{"formula": "Lu4B3C4", "sg": "P-1, #2", "case": "structure optimized with r2SCAN, axes chosen so that c > b > a", "xc": "LAK + Boltzmann transport with a constant relaxation time", "remark": "the same calculation in r2SCAN missed its lab check on Hall coefficients for a constant mean free path; the mean Hall coefficient's sign depends on the scattering that is assumed; so anisotropic that a polycrystal's value can lie far from the mean", "direction-averaged ordinary low-field Hall coefficient RH at 295 K (negative for electrons) [×10⁻¹⁰ m³/C]": -0.941}
{"formula": "La3Al", "sg": "Pm-3m, #221", "case": "crystal structure from r2SCAN", "xc": "r2SCAN + SOC + Boltzmann transport with a constant relaxation time", "remark": "the same calculation in r2SCAN missed its lab check on Hall coefficients for a constant mean free path; the lattice has imaginary phonons at 295 K in one or more functionals", "weak-field ordinary Hall coefficient at 295 K [×10⁻¹⁰ m³/C]": -0.751}
{"formula": "Ca4In2N", "sg": "I41/amd", "case": "r2SCAN structure", "xc": "r2SCAN + Boltzmann transport with a constant mean free path", "remark": "this method missed its lab check; so anisotropic that a polycrystal's value can lie far from the mean", "weak-field ordinary Hall coefficient at 295 K with the magnetic field along the a axis [×10⁻¹⁰ m³/C]": 17.8, "low-field ordinary Hall coefficient RH at 295 K for B ∥ c [×10⁻¹⁰ m³/C]": 6.82, "direction-averaged ordinary low-field Hall coefficient RH at 295 K (negative for electrons) [×10⁻¹⁰ m³/C]": 14.2}
{"formula": "beta-W-type Nb3In", "case": "crystal structure from r2SCAN", "xc": "HSE06 + Boltzmann transport with a constant relaxation time", "remark": "the same calculation in r2SCAN missed its lab check on Hall coefficients for a constant mean free path; the lattice has imaginary phonons at 295 K in one or more functionals; the mean Hall coefficient's sign depends on the scattering that is assumed", "weak-field ordinary Hall coefficient at 295 K [×10⁻¹⁰ m³/C]": 0.888}